DFT results

Crystal & Symmetry & System & Method & Remark & Result \\
\hline
HfSeH$_{2}$ & R3m & - & GGA-PBEsol & - & elastic stiffness coefficient c$_{44}$ 57.68 GPa; Voigt-Reuss-Hill Poisson ratio ν$_{VRH}$ 0.228; longitudinal acoustic velocity (polycrystalline average) 4.879 km/s; isotropic aggregate V$_{S}$ 2.897 km/s; Debye temperature (elastic) 422.3 K \\
ordered HgSe$_{0.2}$Te$_{0.8}$ & Imm2 & - & Stillinger-Weber (force field) & - & cell volume per atom 32.5 Å^3/atom \\
ordered Mg$_{0.25}$Zn$_{0.75}$Te$_{0.75}$Se$_{0.25}$ & Amm2 & - & GGA-PBEsol & - & cell volume per atom 27.8 Å^3/atom \\
SrAgBi & I4$_{1}$md & - & r²SCAN+D3(BJ) & - & ΔE$_{f}$ -0.62 eV per atom \\
Pb$_{3}$S$_{2}$Se & Immm & - & rVV10 & doubtful & effective mass of electrons 0.14 m0 \\
K$_{6}$O$_{2}$S & P$\bar{3}$1m & - & r²SCAN & - & effective mass of electrons 0.41 m0 \\
ordered La$_{2}$GaSn$_{1.5}$Ge$_{1.5}$ & C2 & - & BEEF-vdW & - & D(E) averaged from about 0.4 eV below to about 0.4 eV above E$_{F}$ 0.525 states/eV per atom \\
TaMo5 & P2/m & +2% uniaxial strain along [100] & AM05 & - & calculated E$_{gap}$ 0.00 eV \\